ordered Sc0.75In0.125Ga0.125N (No. 160) / hybrid DFT (HSE06) / calculated band gap: 1.43 eV
Pd5Pt (No. 187) / HISS / calculated band gap: 0.00 eV
InZnPTe (No. 160) / DFT (r2SCAN) / calculated band gap: 0.90 eV
PbB2SnO6 (No. 148) / hybrid DFT (HSE06) / calculated band gap: 4.91 eV
V5RhAl2 (P-4m2) / SOGGA / calculated band gap: 0.00 eV
RhCo (No. 38) / DFT (PBEsol) / calculated band gap: 0.00 eV
SnAu2BaSe4 (No. 23) / r2SCAN0 / calculated band gap: 2.30 eV
Hf2SnN (P63/mmc), on the lattice of Ti2SnN / DFT (r2SCAN) / calculated band gap: 0.00 eV
Sc3AsS2Se4 (No. 8), +0.75% uniaxial strain along [010] / DFT (r2SCAN) / calculated band gap: 1.07 eV
ordered Cd0.5Hg0.5S (No. 122) / TPSS / calculated band gap: 0.45 eV
AlGa2As3 (No. 156) / r2SCAN+D3(BJ)-ATM+SOC / calculated band gap: 1.24 eV
ordered Sn0.5Ge0.25Si0.25 (No. 160), +1.5% biaxial strain in the (0001) plane / WC / calculated band gap: 0.00 eV
PbSnSSe (R-3m), -3% biaxial strain in the (0001) plane, other dimensions held / r2SCAN+rVV10 / calculated band gap: 0.00 eV
2H-MoTe2, -1.5% uniaxial strain along [1-100] / r2SCAN+rVV10+SOC / calculated band gap: 0.86 eV [observed: unstrained MoTe2 (P63/mmc): band gap = 1.0 eV (indirect, bulk)]
In2SnS (I-42d), -1.5% biaxial strain in the (001) plane / hybrid DFT (HSE06) / calculated band gap: 0.28 eV
Mg2KInS4 (I-42m), on the lattice of Mg2AgInS4 / HISS / calculated band gap: 4.34 eV